GGA-PBEsol predicts that the band of the bend of OH bonded to Si (mixed with the motion of the slab's own bonds; Si-O stretch of OH bonded to Si; the lower in wavenumber of 2 such; one mode per cell) at the reacting site after the step Mg-O-H* + HfCl4 → Mg-O-HfCl3* + HCl (earlier: MgCp2 binds at O-H and loses Cp as CpH, then H2O replaces the grafted group's Cp with OH, releasing CpH) on α-cristobalite SiO2(101) slab bearing 4.9 single silanols (≡Si-OH) per square nanometer of surface (computational cell 1.6 nm² in area) (remark: not checked against measurements; the product may have lower forms; less sure, as it couples to atoms that were held; rough, from few k-points) has a sum of the two in-plane components of the infrared intensity per cell of 250 km/mol.